Calculated properties

Crystal  Symmetry  Method  off-diagonal share of κ<sub>lat</sub> at 300 K with the r2SCAN meta-GGA [%]  Anisotropy factor κ<sub>lat</sub>(max)/κ<sub>lat</sub>(min) at T = 300 K from the BTE with the r2SCAN meta-GGA  Lattice thermal conductivity along the least conductive direction at 300 K (BTE, r2SCAN) [W/m-K]  Mean fractional phonon linewidth ⟨Γ/ω⟩ at T = 300 K from r²SCAN [%]  r2SCAN BTE lattice thermal conductivity at 300 K, averaged over x, y and z [W/m-K]
Cs2K2Cd3O5  P-1  Boltzmann equation in r2SCAN  31.34  1.35  0.74  5.3  0.87
BaTe2  I4/mcm  Boltzmann equation in r2SCAN  7.00  1.02  1.39  2.7  1.41
BeSnAsP  Cc, No. 9  Boltzmann equation in r2SCAN  0.11  1.10  26.67  0.4  28.07
Mg<sub>2</sub>OTe  Pmmn, No. 59  Boltzmann equation in r2SCAN  6.70  2.07  2.85  3.3  4.41